We ran r²SCAN on La2CoIr3Si4 in P-4m2, no. 115 and found that its modulus of rigidity is 91.4 GPa, its Young's modulus is 225 GPa, its Poisson's coefficient ν is 0.23, its density is 9.79 g/cm3, its inverse volume compressibility is 138 GPa and its universal anisotropy index (5G_V/GR + KV/KR − 6) is 0.35.

When CrRhPd2 in P4/mmm, no. 123 is calculated with r²SCAN, the modulus of rigidity is 83.4 GPa, the Young's modulus is 218 GPa, the Poisson's coefficient ν is 0.31, the density is 10.6 g/cm3, the inverse volume compressibility is 189 GPa and the universal anisotropy index (5G_V/GR + KV/KR − 6) is 0.57.

When V3As2 in P4/m is calculated with r²SCAN, the modulus of rigidity is 79.1 GPa, the Young's modulus is 190 GPa, the Poisson's coefficient ν is 0.20, the density is 6.67 g/cm3, the inverse volume compressibility is 104 GPa and the universal anisotropy index (5G_V/GR + KV/KR − 6) is 0.24.

We ran r²SCAN+rVV10 on Ru(CO)6(BF4)2 in I4/m, no. 87 and found that its modulus of rigidity is 11.4 GPa, its Young's modulus is 28.3 GPa, its Poisson's coefficient ν is 0.24, its density is 2.56 g/cm3, its inverse volume compressibility is 18.1 GPa and its universal anisotropy index (5G_V/GR + KV/KR − 6) is 0.31.

We ran r²SCAN on HfAgIn2 in P4/mmm, no. 123 and found that its modulus of rigidity is 47.2 GPa, its Young's modulus is 122 GPa, its Poisson's coefficient ν is 0.30, its density is 10.5 g/cm3, its inverse volume compressibility is 100 GPa and its universal anisotropy index (5G_V/GR + KV/KR − 6) is 0.21.

We ran r²SCAN on NdOs2Si2 in I4/mmm, no. 139 and found that its modulus of rigidity is 94.2 GPa, its Young's modulus is 235 GPa, its Poisson's coefficient ν is 0.25, its density is 11.1 g/cm3, its inverse volume compressibility is 156 GPa and its universal anisotropy index (5G_V/GR + KV/KR − 6) is 0.18.

When SrBi2Mo4O16 in C2/c, no. 15 is calculated with r²SCAN, the modulus of rigidity is 26.6 GPa, the Young's modulus is 67.6 GPa, the Poisson's coefficient ν is 0.27, the density is 5.92 g/cm3, the inverse volume compressibility is 46.6 GPa and the universal anisotropy index (5G_V/GR + KV/KR − 6) is 0.60.

When Ba2MgZn3Sn4 in P-4m2 is calculated with r²SCAN, the modulus of rigidity is 30.7 GPa, the Young's modulus is 75.9 GPa, the Poisson's coefficient ν is 0.24, the density is 6.10 g/cm3, the inverse volume compressibility is 48.4 GPa and the universal anisotropy index (5G_V/GR + KV/KR − 6) is 0.22.

We ran r²SCAN on TaNb5 in Cmmm, no. 65 and found that its modulus of rigidity is 32.2 GPa, its Young's modulus is 91.2 GPa, its Poisson's coefficient ν is 0.42, its density is 9.91 g/cm3, its inverse volume compressibility is 180 GPa and its universal anisotropy index (5G_V/GR + KV/KR − 6) is 1.4.

When Y4GaPTe2 in P2/m, no. 10 is calculated with r²SCAN+rVV10, the modulus of rigidity is 42.1 GPa, the Young's modulus is 105 GPa, the Poisson's coefficient ν is 0.25, the density is 5.55 g/cm3, the inverse volume compressibility is 68.7 GPa and the universal anisotropy index (5G_V/GR + KV/KR − 6) is 1.1.

We ran r²SCAN on YScOSe2 in P4/nmm, no. 129 and found that its modulus of rigidity is 35.2 GPa, its Young's modulus is 91.8 GPa, its Poisson's coefficient ν is 0.31, its density is 4.94 g/cm3, its inverse volume compressibility is 77.9 GPa and its universal anisotropy index (5G_V/GR + KV/KR − 6) is 1.6.

When SrCa2LaIr in P4/mmm is calculated with r²SCAN, the modulus of rigidity is 19.2 GPa, the Young's modulus is 48.8 GPa, the Poisson's coefficient ν is 0.27, the density is 4.48 g/cm3, the inverse volume compressibility is 34.0 GPa and the universal anisotropy index (5G_V/GR + KV/KR − 6) is 0.64.